Calculated properties

At the HSE06 on r²SCAN+rVV10 geometries level, Ga,V co-doped antipolar orthorhombic Pbca Hf0.5Zr0.5O2 with 9.38% Ga and 9.38% V on the cation sites (stress-free, one quasi-random Hf13Zr13Ga3V3O64 cell) (remark: not checked against measurements) shows a calculated band gap (counting any defect levels) of 3.14 eV.
At the RPBE at r²SCAN's lattice level, the N(C)–C(Si) complex in 4H-silicon carbide (#186) (4H polytype, charge 0, Cs symmetry, local vibrational mode: the 3rd highest of 3, mostly of atoms other than the defect's C and N, in a phonon gap) (remark: its lab check passed, but had no case like this) shows a harmonic wavenumber of 701 cm-1.